crystal; symmetry; case; theory; result
Sc2AlSi2; P4/mbm, No. 127; Cd at the Al position (Cd_Al), 1/6 substitution; r2SCAN; substitution energy 0.42 eV
PdZrWSe6; -; two-dimensional (2D) nanosheet; mBEEF; density of states within about 0.4 eV of the Fermi level 0.243 states/eV per atom
RuRhNi2; I-4m2, No. 119; -; PBEsol; lowest optical phonon at the zone centre (negative if imaginary) 192.6 cm⁻¹
TiAg2Al9; P4/mmm, No. 123; neutral Al vacancy defect (Vac_Al) (site 1 of 4), 48-atom supercell; PBEsol; density of states within about 0.4 eV of the Fermi level 0.403 states/eV per atom